First-principles data

crystal	space group	method	remark	result
BaZn6Ge2	P4/mmm	r2SCAN meta-GGA	-	modulus of elasticity in shear 34.5 GPa; Young modulus 87.1 GPa; Poisson's ratio 0.26; D_calc 6.70 g/cm3; B 59.8 GPa; universal anisotropy factor AU 1.3
RbInPu2Br8	P2/m	r2SCAN+rVV10 shifted to the HSE06 gap	-	index of refraction at 589 nm along a principal axis tilted 32° from a 1.83; RI at 589 nm (along b) 1.90; refractive index (589 nm, 32° from c) 1.99
Sc6RuIn3	P2_1/m	r2SCAN meta-GGA	-	average volume per atom 21.6 Å³ per atom
Dy2Tl	Pmmn	r2SCAN meta-GGA	4f levels left out	N(EF) with SOC 0.49 per eV per atom
D019 WCo3	P6_3/mmc	r2SCAN meta-GGA	-	N_5d(EF) of W in states/(eV·W atom) 0.34; N_3d(EF) of Co in states/(eV·Co atom) 0.70
La4Rh2Ag5	P2/m	r2SCAN meta-GGA	-	average volume per atom 24.5 Å³ per atom
BiNiSe	P213	HSE06 hybrid DFT	-	calculated band gap in the presence of spin-orbit coupling 0.00 eV
Yb2SnGe2	P4/mbm	r2SCAN meta-GGA	-	formation energy from the elements -0.70 eV/atom